Simulation summary

crystal & symmetry & functional & result \\
\hline
HfLa3N4 & #31 & DFT-r2SCAN & mean Bader charge (La) 1.70 e; mean Bader charge (Hf) 2.21 e; mean Bader charge (N) -1.83 e \\
Co2HfSi & Cmcm & DFT-r2SCAN & shear modulus 115 GPa; Young's modulus 283 GPa; Poisson ratio 0.23; density 10 g/cm³; hydrostatic bulk modulus 175 GPa; universal anisotropy index 0.66 \\